{"compound": "the gas-phase dissociation IrCp(CO)⁺ → Ir(CO)⁺ + Cp", "method": "ωB97M-V//ωB97X-D3(BJ)", "remark": "not checked against measurements", "D(0 K) [eV]": 4.71}
{"compound": "encounter complex of RhH(CO)4 and SiH2 preceding the gas-phase insertion that yields Rh(SiH3)(CO)4", "system": "calculated as a singlet", "method": "ωB97X-D3(BJ)", "r_Rh–H (bond cleaved in the reaction) [Å]": 1.57, "Mayer bond order (MBO) of the Rh–H bond cleaved during the reaction": 0.83, "r_Rh–Si (bond formed during the reaction) [Å]": 2.64, "Mayer bond order (MBO) of the Rh–Si bond created during the reaction": 0.49, "r_Si–H (bond formed during the reaction) [Å]": 2.96, "Mayer bond order (MBO) of the Si–H bond created during the reaction": 0.00}
{"compound": "CH2C on Co/Si-terminated CoSi2(110)", "method": "rev-vdW-DF2", "adsorbate net charge from Bader charge analysis [e]": -1.50, "ΔWF on adsorption, 1.21 nm² per adsorbate [eV]": -0.24, "harmonic ν_max of the adsorbate [1/cm]": 3087}
{"compound": "NiRhP", "space_group": "P-62m", "system": "r2SCAN structure", "method": "LAK", "a-axis ρ₀λ figure of merit in the constant-mean-free-path approximation [×10⁻¹⁶ Ω m²]": 18.7, "(ρ₀λ)_c, constant mean free path [×10⁻¹⁶ Ω m²]": 19.1, "ρλ (constant λ, from direction-averaged σ) [×10⁻¹⁶ Ω m²]": 18.9}
{"compound": "InGaZnO4 (amorphous, quench rate = 270 K/ps)", "system": "O atom (neighbours Ga at 1.87 Å (which has 4 O), In at 2.08 Å (5 O), In at 2.17 Å (4 O), Zn at 2.37 Å (6 O); 3.44 Å from the defect) at an O vacancy (charge +1; the missing O was bonded to 2 In, 1 Ga and 1 Zn; nearest metals In at 1.9 Å, Zn at 2.3 Å, In at 2.8 Å, Ga at 3.3 Å and Ga at 3.4 Å)", "method": "LAK on r2SCAN geometries", "remark": "not checked against measurements; a learned potential made the glass; it may ionize in a larger cell; this form is never the stable one in HSE06", "contact hyperfine parameter for O-17 [MHz]": -81.0, "smallest-magnitude principal component of the oxygen-17 hyperfine interaction [MHz]": -71.0, "intermediate-magnitude principal value of the ¹⁷O hyperfine tensor [MHz]": -71.0, "largest-magnitude ¹⁷O A-tensor principal component [MHz]": -102}
{"compound": "θ-CuAl2", "system": "Ir-on-Al substitution", "method": "DFT-r2SCAN", "remark": "not checked against measurements", "lowest eigenvalue of the elastic dipole tensor (positive for lattice expansion) [eV]": -9.2, "intermediate eigenvalue of the elastic dipole tensor (positive for lattice expansion) [eV]": -1.1, "largest principal value of the elastic dipole tensor (positive for lattice expansion) [eV]": -0.5}
{"compound": "amorphous WO3 with 4.1 OH per nm² (a model of tungsten's native oxide)", "system": "reaction O-H* + MoO2Cl2 → O-MoO2Cl* + HCl at a full inhibitor layer of acetic acid (bound by AcOH + OH* → C2H3O2* + H2O; 3.4 per nm²), 1.46 nm² cell", "method": "ωB97M-V//r2SCAN+rVV10", "remark": "not checked against measurements; an unconfirmed saddle; one patch of a glass that a learned potential made", "transition-state energy relative to the separated reactants [eV]": 0.50, "reaction barrier from the adsorbed state [eV]": 1.44, "ΔETS = ETS(with inhibitor) − ETS(without inhibitor), best site on each surface [eV]": 0.71}
{"compound": "decomposition Ti(CH3)Cl3* → Ti(CH2)Cl3* + H* over Al-terminated γ-TiAl(110)", "method": "r2SCAN+rVV10//rev-vdW-DF2", "remark": "the same calculation in rev-vdW-DF2 missed its lab check; the slab's lower magnetic state isn't used", "activation energy (Ea) relative to the adsorbed reactant state [eV]": 1.47, "ETS − E(gas-phase reactant) [eV]": -1.04}
{"compound": "fluorinated m-ZrO2(-111) with 18.0 F/nm²", "system": "ligand transfer F* + GaCl3 → Cl* + GaFCl2, which hands Cl to a top Zr atom (originally bonded to 5 F and 3 O), 1.33 nm² supercell", "method": "ωB97M-V//r2SCAN+rVV10", "remark": "not checked against measurements; the starting site has a lower form; the surface is metastable, as it has a lower form", "E_ads before reaction (negative = bound) [eV]": -1.02}
{"compound": "gas-phase reaction AlH2(dmap) → AlH2 + dmap", "system": "dmap: 1-dimethylamino-2-propoxide", "method": "a collision-limit estimate on CCSD(T)//PBE0-D3(BJ) with Lindemann falloff", "remark": "not checked against measurements", "log10 of the upper limit to the rate constant in s⁻¹ at 300 °C in 100 Pa of N2": -33.9}
{"compound": "B4C", "space_group": "Cm", "system": "interstitial F, with the pure elements as reservoirs", "method": "DFT-HSE06", "remark": "a lower state may be missing; not checked against measurements", "formation energy ΔEf with the Fermi level at the center of the bandgap [eV]": 0.38, "favoured charge state with the Fermi energy at the middle of the band gap [e]": 1, "formation energy (charge +1, Fermi level at VBM) [eV]": -1.52, "formation energy (charge -1, Fermi level at VBM) [eV]": 4.25}
{"compound": "tetragonal P42/nmc HfO2 with Sc substituting 6.25% of the cation sites and charge-compensating vacancies on 1.56% of the O sites", "system": "coherent with the (111) plane of the polar phase at -3% biaxial strain, in its own most stable orientation, one SQS supercell (Hf30Sc2O63)", "method": "DFT-PBEsol", "remark": "the same calculation in r2SCAN+rVV10 missed its lab check; the tetragonal cell is distorted, and is tetragonal only on average", "mean static k value at fixed strain": 21.2, "static permittivity normal to the film at fixed strain, with its fourfold axis at about 55° to the film's normal": 18.1, "lowest principal low-frequency permittivity at constant strain, electronic plus ionic": 16.6, "middle eigenvalue of the static dielectric tensor at fixed strain": 20.7, "largest principal static dielectric constant at fixed strain": 26.2}
{"compound": "tetragonal (P42/nmc) Hf0.5Zr0.5O2 co-doped with 6.25 at.% Al and 6.25 at.% Ta (cation basis)", "system": "no applied stress, one SQS realization with cell contents Hf14Zr14Al2Ta2O64", "method": "DFT-HSE06", "remark": "not checked against measurements; the tetragonal cell is distorted, and is tetragonal only on average", "average high-frequency dielectric constant ε∞": 4.44}
{"compound": "α-cristobalite SiO2(101) with 4.9 single silanols per nm²", "system": "ordered monolayer of the aminosilane C10H17NSi (O-H* + R-SiMe2(NMe2) → O-SiMe2R* + HNMe2, R = phenyl), 2.45 molecules per nm², 2 per cell", "method": "optB88-vdW on rev-vdW-DF2 geometries", "remark": "not checked against measurements", "per-molecule reaction energy ΔEr (from the uncoated surface and gaseous reactant, ΔEr < 0 favorable) [eV]": -1.27}
{"compound": "Si", "space_group": "Fd-3m, cubic", "system": "recoiling Si atom, single 35.7 eV recoil along [-1 -0.52 -0.09] in a 144-atom cell at 0 K, 4-fold Si coordination, launched 43° from the vector to a bonded neighbour, initial line of flight passing 1.2 Å from the Si atom 3.7 Å ahead", "method": "PBEsol on r2SCAN geometries", "remark": "not checked against measurements", "highest potential energy of any trajectory frame, referenced to the ideal crystal [eV]": 22.58}
{"compound": "HfF4 (100)", "system": "reaction Hf(acac)4* → Hf vacancy + Hf(acac)4(g) at a top Hf atom (originally bonded to 6 F), 1.52 nm² supercell", "method": "ωB97M-V//r2SCAN+rVV10", "remark": "not checked against measurements; a state may be metastable; crowded by its periodic images", "E_des of the etch product [eV]": 3.89}
{"compound": "an O vacancy in amorphous In-Ga-Zn oxide (In:Ga:Zn = 2:1:1)", "system": "Fermi level at the conduction band minimum, against ½O2", "method": "DFT-r2SCAN", "remark": "a learned potential made the glass; not checked against measurements; some of its traps are shallow in r2SCAN, and may ionise in a larger cell", "standard deviation of the formation energy over sites, charge state 0 [eV]": 0.40}
{"compound": "NH2 adlayer on Si-terminated MnP-type RhSi(011) (b < a < c)", "system": "supercell area of 1.58 nm²", "method": "rev-vdW-DF2", "remark": "the surface itself rearranges", "Φ at 13.3 adsorbates per nm² [eV]": 2.90, "adsorbate Bader charge, averaged over the adlayer, at 13.3 adsorbates/nm² [e]": -0.65}
{"compound": "gaseous Mo(CO)(NH3)", "system": "name: ammine(carbonyl)molybdenum", "method": "r2SCAN-D4//ωB97X-D3(BJ)", "ΔE_elec(triplet − quintet) [eV]": 0.37}
{"compound": "bare W(110)", "system": "reaction [C2H3O2]* + MoOCl4 → Cl* + [C2H3O2]MoOCl3* at a full inhibitor layer of acetic acid (bound by AcOH → C2H3O2* + ½ H2; 7.4 per nm²), 1.48 nm² cell", "method": "rev-vdW-DF2//r2SCAN+rVV10", "remark": "not checked against measurements; from a constrained structure, not a true saddle; its electronic state is in doubt; the adsorbed precursor is ionized, so this holds only at about one per cell", "reaction barrier from the adsorbed state [eV]": 4.34}
{"compound": "wurtzite-structure AlN containing 8.33 at.% strontium and 8.33 at.% silicon relative to total cations", "system": "no applied stress, one SQS realization with cell contents Al40Sr4Si4N48, uniformly poled (one domain)", "method": "DFT-PBEsol", "remark": "not checked against measurements", "33 component of the piezoelectric stress tensor e [C m⁻²]": 1.35, "31 component of the piezoelectric stress tensor e [C m⁻²]": -0.47, "15 component of the piezoelectric stress tensor e [C m⁻²]": -0.43, "piezoelectric modulus e31,f of a laterally clamped film [C m⁻²]": -0.93}
{"compound": "SiH(NMe2)3 adsorbed on bare Cu2O(111)", "system": "coverage 0.81 per nm², reacted: split into SiC6H18N3 (on Cu and O) and OH (with O from the surface, unbound), 1 Si-H bond opened", "method": "ωB97M-V//r2SCAN+rVV10", "remark": "not checked against measurements; other products may be lower", "reactive chemisorption energy, gas-phase reference (negative = exothermic) [eV]": -2.57}
{"compound": "LiIr", "space_group": "P-6m2, hexagonal", "method": "r2SCAN + SOC", "remark": "not checked against measurements", "a-axis ρ₀λ figure of merit in the constant-mean-free-path approximation [×10⁻¹⁶ Ω m²]": 6.76, "(ρ₀λ)_c, constant mean free path [×10⁻¹⁶ Ω m²]": 382, "(ρ₀λ)_avg, average over transport directions, constant mean free path [×10⁻¹⁶ Ω m²]": 10.1}
{"compound": "GeAsSe", "space_group": "Pnna", "system": "interstitial H", "method": "DD-RSH-CAM", "remark": "a lower state may be missing; this method missed its lab check", "trap level Et − Ev (-1/+1) [eV]": 1.80, "trap depth Ec − Et (-1/+1) [eV]": 0.68}